Computed values

Rb$_2$ReCl$_6$ [Fm-3m, No. 225], (111) slab, 17.2 Å film | hybrid DFT (HSE06) (remark: not the ground state) | maximum atom-resolved spin moment 2.122 Bohr magnetons
Mg$_2$PdGa$_3$ [P6$_3$/mmc, No. 194], (10-10) slab, 13.6 Å film | PET-OMat-S (machine-learned potential) | surface energy per unit area 0.5 J/m²
Hf$_5$NbIn$_2$ [I4/mmm, No. 139], (100) slab, 10.8 Å film | DFT (PBEsol) | surface energy per unit area 1.7 J/m²
Mg2TeCl2 [R-3m] | rVV10 | arithmetic mean of the Voigt and Reuss shear moduli 15.82 GPa | VRH-averaged elastic modulus E 39.95 GPa | elastic stiffness constant C$_{11}$ 73.01 GPa | elastic stiffness constant C$_{12}$ 23.22 GPa
Ca$_2$YAu$_3$ [Cmmm, No. 65], (010) slab, 22.8 Å film | DFT (r2SCAN) | surface energy per unit area 0.7 J/m²
CaGe$_2$O$_5$ [P-1, No. 2], Re-on-Ca substitution, 1 in 4 | r2SCAN+rVV10 | total spin magnetic moment of the cell 3.074 Bohr magnetons | maximum atom-resolved spin moment 1.790 Bohr magnetons
SrCa$_2$Cu$_9$ [C2/m, No. 12] | hybrid DFT (HSE06) | density of states N(E) averaged over approximately E$_F$ ± 0.4 eV 0.333 states/eV per atom
pyrite-type lead dioxide, Ga-on-Pb substitution, 1 in 8 | DFT-LDA (remark: doubtful: the pseudopotential, basis or grid may have caused an error) | substitution energy -0.4 eV
La$_2$Ru$_2$CGe$_2$ [C2/m, No. 12], P-on-C substitution, 1 in 4 | DFT (PBEsol) | substitution energy -1.3 eV
Ta5W4Ru [P4/mmm] | r2SCAN+rVV10 | density of states N(E) averaged over approximately E$_F$ ± 0.4 eV 0.544 states/eV per atom
Cd3SSeTe [Cc, no. 9] | hybrid DFT (HSE06) | formation energy from the elements -0.7 eV per atom
La$_3$Pd$_2$Sn$_4$ [C2/m, No. 12], (010) slab, 7.0 Å film | vdW-DF-cx | WF 3.4 eV